Computed values

Crystal  Space group  Case  Functional  Remark  Calculated smallest direct gap [eV]  measured
W₂SeTe₃  P3m1, trigonal  -  GW (G0W0 from PBEsol)  -  1.281  -
rubidium hexafluorotitanate  P3̄m1, trigonal  on the lattice of Rb2HfF6  HSE03  -  6.616  -
SnGe₃S₂Se₂  Pm, monoclinic  +2.4% biaxial strain in the (001) plane, other dimensions held  PBE0@PBE  -  2.159  -
SrLa2HfO6  P21/c  +1.2% shear strain between [001] and [010]  LDA  -  4.509  -
tetragonal BTO  P4mm, tetragonal  -2% biaxial strain in the (110) plane  BLYP  doubtful: it relaxed to a cell whose proportions differ from the given one's by over 8%  2.311  unstrained BaTiO3 (tetragonal, P4mm): smallest direct gap = 3.13 eV (single crystal, 298 K, from k^2 extrapolation, optical absorption edge)
Li₂ClF  P4/mmm, tetragonal  -  GW (G0W0 from PBE)  -  9.784  -
Ga₂Al₂Se₃S  P3m1, trigonal  at 3 GPa  LDA  -  1.610  -
Zn2SeTe  P3m1  -3.6% uniaxial strain along [0001]  HSE06@PBE  -  1.471  unstrained ZnSe0.5Te0.5 (alloy, F-43m): band gap = 2.12 eV
lithium metaarsenate  R3̄c, rhombohedral  -  PBEsol  -  2.377  -
Ga₃Al₃P₅As  P3m1, trigonal  -  HSE06  -  2.120  -
PZT 50/50  Pmm2, orthorhombic  -2.25% biaxial strain in the (100) plane  r2SCAN  -  2.908  -
Y₂ScAlN₄  Cm, monoclinic  -  HSEsol  -  2.217  -
Al₅InSb₆  P31m, trigonal  +1% biaxial strain in the (0001) plane  HSE06@PBE  -  1.343  -
Ba2SnTiO6  P4/mmm  started as Pmmm  HSE06  -  3.373  -
Cd₅ZnS₅Se  P2, monoclinic  +3% uniaxial strain along [001]  LDA  -  0.766  -
B₂NP  R3m, rhombohedral  +2% biaxial strain in the (0001) plane  B3LYP  -  2.839  -